Compound & Case & Theory & Remark & Result \\
\hline
a-SiO2 (4.1 OH/nm²) & band of the rock of CH3 bonded to N (the lower in wavenumber of 2 such; one mode per cell) at the reacting site after the step (O)2Hf(NEtMe)2* + H2O → (O)2Hf(NEtMe)(OH)* + HNEtMe (earlier: Hf(NEtMe)4 binds at O-H and loses NEtMe as HNEtMe, then the grafted group loses NEtMe as HNEtMe to another O-H), 1.5 nm² cell & GGA-PBEsol & not checked against measurements; one small patch, and a learned potential made the glass; the product may have lower forms & infrared intensity (per cell, field normal to the surface) 1.9 km/mol \\
H–Si(100)(2×1) with one Si–H bond per dimer atom & band of the C-H stretch of CH2 bonded to C and N (the 4th highest in wavenumber of 4 such; one mode per cell) at the reacting site after the step Si-H* + Hf(NEt2)4 → Si-Hf(NEt2)3* + HNEt2, 1.2 nm² cell & rev-vdW-DF2 & not checked against measurements; the product may have lower forms & infrared intensity (per cell, field normal to the surface) 3.0 km/mol \\
bare GaN(10-10) & band of the antisymmetric Ga-N stretch of N bonded to three Ga and Mo (the highest in wavenumber of 3 such; one mode per cell) at the reacting site after the step MoO2Cl2 → MoO2Cl* + Cl*, 1.0 nm² cell & GGA-PBEsol & not checked against measurements; the product may have lower forms & infrared intensity (per cell, field normal to the surface) 0.2 km/mol \\
amorphous InGaZnO4 with 6.9 OH per nm² & band of the Ga-O stretch of OH bonded to Ga (one mode per cell) at the reacting site after the step O-H* + O-AlCl2* → (O)2AlCl* + HCl (earlier: AlCl3 monomer binds at O-H and loses Cl as HCl), 1.2 nm² cell & r2SCAN+rVV10 & not checked against measurements; one small patch, and a learned potential made the glass; other bonds also changed, which the equation doesn't show; the product may have lower forms & infrared intensity (per cell, field normal to the surface) 14 km/mol \\
bare Mo(110) & band of the bend of CH bonded to two C and two Mo (mixed with the C-C stretch of CH bonded to two C and two Mo; the 6th highest in wavenumber of 7 such; 4 modes per cell) at the reacting site before the step C5H5* → C5H4* + H* (earlier: Cp is adsorbed alone), 1.1 nm² cell & r2SCAN+rVV10 & not checked against measurements & infrared intensity (per cell, field normal to the surface) 1.6 km/mol \\
β-Si3N4(0001) with 6.0 OH/nm² and 6.0 NH/nm² & band of the bend of NH bonded to two Si (mixed with the antisymmetric Si-N stretch of NH bonded to two Si; 2 modes per cell) at the reacting site after the step O-H* + HfCl4 → O-HfCl3* + HCl, 1.5 nm² cell & GGA-PBEsol & not checked against measurements; the product may have lower forms; rough, from few k-points & infrared intensity (per cell, summed over both in-plane directions) 680 km/mol \\
adsorbate-free Ge(100) with tilted dimers in a p(2×2) arrangement & band of the Ge-O stretch of O bonded to Ge and Mo (one mode per cell) at the reacting site before the step MoO2Cl* → MoO2* + Cl* (earlier: MoO2Cl2 dissociates at its bond to Cl), 1.3 nm² cell & r2SCAN+rVV10 & not checked against measurements & infrared intensity (per cell, field normal to the surface) 6.0 km/mol \\
bare W(110) & band of the C-C stretch of CH bonded to two C and W (mixed with the bend of CH bonded to two C and three W; the lower in wavenumber of 2 such; 2 modes per cell) at the reacting site after the step RuCp2 → Ru(C5H5)* + C5H5*, 1.1 nm² cell & rev-vdW-DF2 & not checked against measurements; the product may have lower forms & infrared intensity (per cell, field normal to the surface) 2.2 km/mol \\
hydroxylated α-Al2O3(0001), with 15.3 bridging OH per nm² & band of the Al-O stretch of OH bonded to two Al (mixed with the bend of OH bonded to two Al; 3 modes per cell) at the reacting site after the step O-H* + MoCl5 → O-MoCl4* + HCl, 1.4 nm² cell & rev-vdW-DF2 & not checked against measurements; the product may have lower forms; less sure, as it couples to atoms that were held & infrared intensity (per cell, field normal to the surface) 23 km/mol \\
aminated monoclinic HfO2(001) with 3.8 bridging NH2 and 3.8 bridging OH per nm² & band of the bend of OH bonded to two Hf (mixed with the rock of CH3 bonded to Si; the lower in wavenumber of 2 such; one mode per cell) at the reacting site after the step N-H* + SiMe3(NMe2) → N-SiMe3* + HNMe2, 1.1 nm² cell & rev-vdW-DF2 & not checked against measurements; the product may have lower forms & infrared intensity (per cell, field normal to the surface) 1.0 km/mol \\
Ru(0001)-(2×2)-O (hcp hollow, 1/4 ML) & band of the rock of CH3 bonded to C (the higher in wavenumber of 2 such; one mode per cell) at the reacting site after the step Pt(MeCp)Me3 → Pt(MeCp)Me2* + Me*, 1.0 nm² cell & r2SCAN+rVV10 & not checked against measurements; the product may have lower forms & infrared intensity (per cell, field normal to the surface) 2.1 km/mol \\
adsorbate-free Cu(111) & band of the bend of CH bonded to two C (mixed with the bend of CH bonded to two C and Ru; bend of CH bonded to two C and Cu; one mode per cell) at the reacting site after the step RuCp2 → Ru(C5H5)* + C5H5*, 0.9 nm² cell & GGA-PBEsol & not checked against measurements; the product may have lower forms & infrared intensity (per cell, field normal to the surface) 0.3 km/mol \\
Ir(111), with a quarter layer of O in fcc hollows (2×2) & band of the symmetric Ir-O stretch of OH bonded to two Ir (one mode per cell) at the reacting site after the step RuCp2 → C10H9Ru* + H* (RuCp2 dissociates at a C-H bond of a ring), 1.0 nm² cell & r2SCAN+rVV10 & not checked against measurements; the product may have lower forms & infrared intensity (per cell, field normal to the surface) 3.4 km/mol \\